formula  space group  case  method  near-Fermi-level density of states (DOS, window half-width ≈ 0.4 eV) [states/eV per atom]
CIn2OY6  Fm-3m  B replacing O (B_O), on 1 of 4 sublattice sites  hybrid DFT (HSE06)  0.316